DFT-PBEsol predicts that TiMo₃N₂ (Imm2) has a density of states within about 0.2 eV of the Fermi level of 0.396 states/eV per atom.

DFT-PBEsol gives RuRh (R-3m) a density of states within about 0.2 eV of the Fermi level of 0.986 states/eV per atom and a mean Fermi velocity of 6.364 10⁵ m/s.

DFT-PBEsol gives Li₂MnCoAs₂ (P4̄m2) ((001) in-plane biaxial strain of -1.2%) a density of states within about 0.2 eV of the Fermi level of 0.628 states/eV per atom, a spin polarisation near the Fermi level of -4.21 % and a largest spin moment on one atom of 2.516 μB.

DFT (LDA) predicts that Mo₂Co (Fm3̄m) (P = 1.5 GPa) has a density of states within about 0.2 eV of the Fermi level of 1.242 states/eV per atom and a mean Fermi velocity of 3.472 10⁵ m/s.

DFT-PBEsol gives Mg2PdZn (P4/mmm) (-1% uniaxial strain along [110]) a density of states within about 0.2 eV of the Fermi level of 0.304 states/eV per atom, an energy relative to the unstrained cell of 0.757 meV/atom and a uniaxial stress, positive in tension of -1.272 GPa.

vdW-DF predicts that Ta4GeC3 (P-43m) (+1.5% uniaxial strain along [001]) has a density of states within about 0.2 eV of the Fermi level of 0.369 states/eV per atom, an energy relative to the unstrained cell of 1.734 meV/atom and a uniaxial stress, positive in tension of 2.157 GPa.

vdW-DF-cx gives MoWO₅ (I4mm) (fixed HfWO₅ cell) a density of states within about 0.2 eV of the Fermi level of 0.442 states/eV per atom.

DFT-PBE gives TaSiC2 (P63mc) a density of states within about 0.2 eV of the Fermi level of 0.346 states/eV per atom.

AM05 gives Ta₅W₃ (Im3̄m) a density of states within about 0.2 eV of the Fermi level of 0.935 states/eV per atom.

DFT-PBE gives TaRu₂Al (P4/mmm) (-0.75% strain applied along the [100] axis) a density of states within about 0.2 eV of the Fermi level of 0.242 states/eV per atom, a mean Fermi velocity of 4.635 10⁵ m/s, an energy relative to the unstrained cell of 0.961 meV/atom and a uniaxial stress, positive in tension of -2.533 GPa.

DFT (r2SCAN) predicts that AgCu2Al (R-3m) (at 8 GPa) has a density of states within about 0.2 eV of the Fermi level of 0.255 states/eV per atom.

DFT-PBE gives Hg₂SSe (R3̄m) a density of states within about 0.2 eV of the Fermi level of 0.504 states/eV per atom, a mean Fermi velocity of 4.944 10⁵ m/s, a shear modulus (Hill average) of 16.83 GPa, a Young's modulus (Hill average) of 46.27 GPa, an elastic constant C11 of 85.48 GPa and an elastic constant C12 of 50.66 GPa.

DFT-PBE predicts that MnFePdNi₅ (P4/mmm) has a density of states within about 0.2 eV of the Fermi level of 0.667 states/eV per atom, a spin polarisation near the Fermi level of -38.75 % and a largest spin moment on one atom of 3.445 μB.

DFT-PBE predicts that Ru (Fm-3m) has a density of states within about 0.2 eV of the Fermi level of 1.056 states/eV per atom, a mean Fermi velocity of 6.942 10⁵ m/s, a shear modulus (Hill average) of 188.3 GPa, a Young's modulus (Hill average) of 471.5 GPa, a Poisson's ratio (Hill average) of 0.252 and a longitudinal speed of sound in a polycrystal of 6.858 km/s. As measured, Ru (P63/mmc) has a Young's modulus of 430 GPa and a longitudinal speed of sound of 6.534 km/s (298 K). As measured, Ru (hcp, P63/mmc) has a shear modulus of 173 GPa and a Poisson's ratio of 0.25.

DFT (LDA) predicts that L10 NiFe has a density of states within about 0.2 eV of the Fermi level of 0.744 states/eV per atom, a mean Fermi velocity of 3.827 10⁵ m/s, a spin polarisation near the Fermi level of -5.01 % and a largest spin moment on one atom of 2.277 μB. In the lab, Fe0.5Ni0.5 (alloy, Fm-3m) shows an ordered moment of 2.54 μB (single crystal, for Fe, 300 K, disordered, neutron scattering).

optB88-vdW predicts that SnNb3C2Ge2 (P3m1) has a density of states within about 0.2 eV of the Fermi level of 0.756 states/eV per atom.

DFT-PBE gives vanadium dioxide (VO₂) (Fm3̄m) a density of states within about 0.2 eV of the Fermi level of 0.687 states/eV per atom, a mean Fermi velocity of 1.402 10⁵ m/s, a spin polarisation near the Fermi level of 100 %, a shear modulus (Hill average) of 106.8 GPa, a Young's modulus (Hill average) of 281.7 GPa and a largest spin moment on one atom of 0.948 μB.

SCAN predicts that SiGe (P6₃/mmc) has a density of states within about 0.2 eV of the Fermi level of 0.329 states/eV per atom, a mean Fermi velocity of 12.17 10⁵ m/s and an energy relative to the zinc blende structure of 411.7 meV/atom.

PW91 gives Ag₂CdTiO₄ (P3̄m1) a density of states within about 0.2 eV of the Fermi level of 0.876 states/eV per atom.

DFT (LDA) gives ZrTi₂TaVN₅ (Imm2) (-4.5% uniaxial deformation along [001], cell otherwise fixed) a density of states within about 0.2 eV of the Fermi level of 0.559 states/eV per atom and a largest spin moment on one atom of 0.000 μB.

DFT (r2SCAN) gives Zr₂AlC MAX phase (P6₃/mmc) a density of states within about 0.2 eV of the Fermi level of 0.306 states/eV per atom.

MS2 predicts that PbSiCSn (R3m) has a density of states within about 0.2 eV of the Fermi level of 0.346 states/eV per atom and a mean Fermi velocity of 8.405 10⁵ m/s.

DFT (LDA) predicts that MoMn (Cmmm) (+1% uniaxial strain along [100]) has a density of states within about 0.2 eV of the Fermi level of 1.119 states/eV per atom, a mean Fermi velocity of 4.066 10⁵ m/s, a spin polarisation near the Fermi level of 37.50 %, a largest spin moment on one atom of 1.227 μB, an energy relative to the unstrained cell of 0.491 meV/atom and a uniaxial stress, positive in tension of 1.835 GPa.

GFN1-xTB (tight binding) gives Si₅C₃ (Pm) (-1% strain applied along the [100] axis) a density of states within about 0.2 eV of the Fermi level of 0.114 states/eV per atom, an energy relative to the unstrained cell of 0.959 meV/atom and a uniaxial stress, positive in tension of -2.323 GPa.

DFT-PBE predicts that BaTaO₃ (Pm3̄m) (biaxially strained by +3% in the (111) plane, cell otherwise fixed) has a density of states within about 0.2 eV of the Fermi level of 0.266 states/eV per atom, an energy relative to the unstrained cell of 28.37 meV/atom and a mean in-plane stress, positive in tension of 10.49 GPa.

SCAN gives TiCo2Al (P4/mmm) (-2.4% uniaxial strain along [001], other dimensions held) a density of states within about 0.2 eV of the Fermi level of 0.633 states/eV per atom and a mean Fermi velocity of 3.186 10⁵ m/s.

AM05 gives BaAl4 (I4/mmm) a density of states within about 0.2 eV of the Fermi level of 0.266 states/eV per atom.

TPSS gives CuO (P42/mmc) (+1.5% biaxial strain in the (100) plane) a density of states within about 0.2 eV of the Fermi level of 0.550 states/eV per atom and a mean Fermi velocity of 3.025 10⁵ m/s.

DFT (LDA) gives Ir4GeSi3 (R3) (remark: doubtful) a density of states within about 0.2 eV of the Fermi level of 0.098 states/eV per atom.

DFT (LDA) gives CdGeSe₂ (P4mm) a density of states within about 0.2 eV of the Fermi level of 0.301 states/eV per atom and a mean Fermi velocity of 4.365 10⁵ m/s.

DFT-PBEsol gives GaAl2 (P-3m1) a density of states within about 0.2 eV of the Fermi level of 0.371 states/eV per atom and a mean Fermi velocity of 13.70 10⁵ m/s.

DFT (r2SCAN) predicts that SrCuSb (P6₃/mmc) (+2% uniaxial deformation along [0001], cell otherwise fixed) (remark: doubtful) has a density of states within about 0.2 eV of the Fermi level of 0.055 states/eV per atom.